{"formula": "SrV₂O₁₀P₂", "sg": "Fdd2", "case": "at T = 300 K", "xc": "r2SCAN+U", "phonon thermal conductivity along the a axis [W/(m K)]": 3.8, "b-axis lattice thermal conductivity [W/(m K)]": 3.6, "phonon thermal conductivity parallel to c [W/(m K)]": 5.5}
{"formula": "Cu4TiS4", "sg": "I-42m", "case": "at 300 K", "xc": "r²SCAN", "phonon thermal conductivity along the a axis [W/(m K)]": 3.9, "b-axis lattice thermal conductivity [W/(m K)]": 3.9, "phonon thermal conductivity parallel to c [W/(m K)]": 3.0}
{"formula": "4H-BaRuO3", "sg": "P63/mmc", "case": "at 600 K", "xc": "r²SCAN", "lattice contribution to the thermal conductivity [W/(m K)]": 1.7, "isotopically pure κ_ph [W/(m K)]": 1.7, "κ_ph with boundary scattering for 100 nm grains [W/(m K)]": 1.5, "lattice thermal diffusivity (D_lat) [mm²/s]": 0.59, "volumetric heat capacity at constant volume [MJ/(m³ K)]": 2.88, "specific-heat-weighted anharmonic phonon linewidth in percent of frequency": 5.0}
{"formula": "SbPoCl", "sg": "P6₃mc", "case": "at T = 300 K", "xc": "r2SCAN+rVV10", "lattice contribution to the thermal conductivity [W/(m K)]": 1.6, "isotopically pure κ_ph [W/(m K)]": 1.6, "κ_ph with boundary scattering for 100 nm grains [W/(m K)]": 1.3, "lattice thermal diffusivity (D_lat) [mm²/s]": 1.3, "volumetric heat capacity at constant volume [MJ/(m³ K)]": 1.28, "specific-heat-weighted anharmonic phonon linewidth in percent of frequency": 4.1}
{"formula": "isokite (CaMgPO₄F)", "case": "at T = 300 K", "xc": "r²SCAN", "phonon thermal conductivity along the a axis [W/(m K)]": 2.1, "b-axis lattice thermal conductivity [W/(m K)]": 2.2, "phonon thermal conductivity parallel to c [W/(m K)]": 2.0}
{"formula": "BaLiP", "sg": "P6₃/mmc", "case": "at T = 600 K", "xc": "r2SCAN+rVV10", "phonon thermal conductivity along the a axis [W/(m K)]": 1.7, "b-axis lattice thermal conductivity [W/(m K)]": 1.7, "phonon thermal conductivity parallel to c [W/(m K)]": 1.5}
{"formula": "FeMgP₂O₇", "sg": "P-1", "case": "at T = 300 K", "xc": "r2SCAN+U", "phonon thermal conductivity along the a axis [W/(m K)]": 6.6, "b-axis lattice thermal conductivity [W/(m K)]": 4.1, "phonon thermal conductivity parallel to c [W/(m K)]": 5.2}
{"formula": "Nb2NiSe2S4", "sg": "C2/m", "case": "at 600 K", "xc": "r2SCAN+rVV10", "lattice contribution to the thermal conductivity [W/(m K)]": 7.7, "isotopically pure κ_ph [W/(m K)]": 7.8, "κ_ph with boundary scattering for 100 nm grains [W/(m K)]": 5.1, "lattice thermal diffusivity (D_lat) [mm²/s]": 3.8, "volumetric heat capacity at constant volume [MJ/(m³ K)]": 2.03, "specific-heat-weighted anharmonic phonon linewidth in percent of frequency": 1.6}
{"formula": "GeRuS", "sg": "Pmn2₁", "case": "at T = 300 K", "xc": "r²SCAN", "lattice contribution to the thermal conductivity [W/(m K)]": 16, "isotopically pure κ_ph [W/(m K)]": 17, "κ_ph with boundary scattering for 100 nm grains [W/(m K)]": 7.8, "lattice thermal diffusivity (D_lat) [mm²/s]": 6.9, "volumetric heat capacity at constant volume [MJ/(m³ K)]": 2.30, "specific-heat-weighted anharmonic phonon linewidth in percent of frequency": 0.48}
{"formula": "AlBa₃P₃", "sg": "Cmce", "case": "at T = 300 K", "xc": "r2SCAN+rVV10", "phonon thermal conductivity along the a axis [W/(m K)]": 1.4, "b-axis lattice thermal conductivity [W/(m K)]": 1.6, "phonon thermal conductivity parallel to c [W/(m K)]": 1.6}
{"formula": "CuLa₃SiSe₇", "sg": "P6₃", "case": "at T = 600 K", "xc": "r2SCAN+rVV10", "lattice contribution to the thermal conductivity [W/(m K)]": 1.0, "isotopically pure κ_ph [W/(m K)]": 1.0, "κ_ph with boundary scattering for 100 nm grains [W/(m K)]": 0.84, "lattice thermal diffusivity (D_lat) [mm²/s]": 0.64, "volumetric heat capacity at constant volume [MJ/(m³ K)]": 1.62, "specific-heat-weighted anharmonic phonon linewidth in percent of frequency": 3.9}
{"formula": "Ca4RuO6", "sg": "R-3c", "case": "at 300 K", "xc": "r²SCAN", "lattice contribution to the thermal conductivity [W/(m K)]": 5.1, "isotopically pure κ_ph [W/(m K)]": 5.1, "κ_ph with boundary scattering for 100 nm grains [W/(m K)]": 3.9, "lattice thermal diffusivity (D_lat) [mm²/s]": 1.9, "volumetric heat capacity at constant volume [MJ/(m³ K)]": 2.65, "specific-heat-weighted anharmonic phonon linewidth in percent of frequency": 2.1}
{"formula": "In₅AuTe₈", "sg": "C2", "case": "at T = 300 K", "xc": "r2SCAN+rVV10", "phonon thermal conductivity along the a axis [W/(m K)]": 0.92, "b-axis lattice thermal conductivity [W/(m K)]": 0.82, "phonon thermal conductivity parallel to c [W/(m K)]": 0.96}
{"formula": "DyTlTe₂", "sg": "R-3m", "case": "at T = 300 K", "xc": "r2SCAN+rVV10", "lattice contribution to the thermal conductivity [W/(m K)]": 1.3, "isotopically pure κ_ph [W/(m K)]": 1.3, "κ_ph with boundary scattering for 100 nm grains [W/(m K)]": 1.0, "lattice thermal diffusivity (D_lat) [mm²/s]": 1.1, "volumetric heat capacity at constant volume [MJ/(m³ K)]": 1.20, "specific-heat-weighted anharmonic phonon linewidth in percent of frequency": 3.2}
{"formula": "neodymium magnesium titanate", "sg": "P2₁/c", "case": "at T = 600 K", "xc": "r²SCAN", "lattice contribution to the thermal conductivity [W/(m K)]": 3.0, "isotopically pure κ_ph [W/(m K)]": 3.0, "κ_ph with boundary scattering for 100 nm grains [W/(m K)]": 2.3, "lattice thermal diffusivity (D_lat) [mm²/s]": 0.92, "volumetric heat capacity at constant volume [MJ/(m³ K)]": 3.24, "specific-heat-weighted anharmonic phonon linewidth in percent of frequency": 5.7}
{"formula": "CaMg4S5", "sg": "C2/m", "case": "at 600 K", "xc": "r²SCAN", "phonon thermal conductivity along the a axis [W/(m K)]": 3.0, "b-axis lattice thermal conductivity [W/(m K)]": 3.4, "phonon thermal conductivity parallel to c [W/(m K)]": 2.9}